DFT results

We ran r2SCAN+rVV10 on the band of the Hf-O stretch of OH bonded to Hf (mixed with the bend of OH bonded to Hf; the 2nd highest in wavenumber of 3 such; one mode per cell) at the reacting site before the step Hf-O-H* + ZrCl4 → Hf-O-ZrCl3* + HCl (earlier: HfCl4 binds at O-H and loses Cl as HCl, then H2O replaces the grafted group's Cl with OH, releasing HCl (three times)) on α-cristobalite SiO2(101) with 4.9 single silanols per nm² (1.6 nm² cell) and found that its ⟨d⟩ of the stretching bonds is 1.984 angstrom and its Cartesian interatomic force constant along the bond is 17.5 eV/Å². We ran PBEsol on the band of the Si-H stretch of SiH bonded to three Si (2 modes per cell) at the reacting site before the step BH3(g) + H* → BH2* + H2(g) (at a surface Si atom) on Si(001)-(2×1) surface covered with adsorbed hydrogen (2.4 nm² cell) and found that its ⟨d⟩ of the stretching bonds is 1.506 angstrom.